Calculated properties

Zr3NbC2N2 (P-6m2), W substituting for Nb, 1 in 4 by HISS → density of states within about 0.4 eV of the Fermi level 0.244 states/eV per atom
Pt2Cu3 (C2/m), neutral C interstitial, 30-atom cell by HSE06 → density of states within about 0.4 eV of the Fermi level 0.326 states/eV per atom
Hf₄InN₃ (P6₃/mmc, No. 194), neutral In antisite on the Hf site (6-fold site), 48 atoms/cell by r2SCAN → density of states within about 0.4 eV of the Fermi level 0.219 states/eV per atom
Ti₂Nb₂C₃ (P1̄, No. 2) by HSE06 → density of states within about 0.4 eV of the Fermi level 0.306 states/eV per atom